r²SCAN+SOC predicts that a two-dimensional crystal of WMoS₄ has an electron affinity of 4.26 eV.
GGA-PBEsol predicts that a two-dimensional crystal of Pt₂SSe₃ (remark: doubtful) has an electron affinity of 4.25 eV.
r²SCAN predicts that a two-dimensional crystal of ScBiSb₂Se₆ (remark: doubtful) has an electron affinity of 4.97 eV.
GGA-PBEsol predicts that a two-dimensional crystal of CdBr₂ has an electron affinity of 3.89 eV.
HSEsol gives a two-dimensional crystal of Sn₂SeS (with the lattice vectors of Ge₂SeS) an electron affinity of 2.96 eV.
WC gives a two-dimensional crystal of TeI (in-plane εxx = εyy = +1.5%) an electron affinity of 4.66 eV.
HSE06@PBE predicts that a two-dimensional crystal of SnSb₂S₂Te₂ (in-plane εxx = εyy = +4%) (remark: doubtful) has an electron affinity of 5.09 eV.
HSE06@PBE gives a sheet of In2SeS (+0.5% biaxial strain in its plane) (remark: doubtful) an electron affinity of 4.31 eV.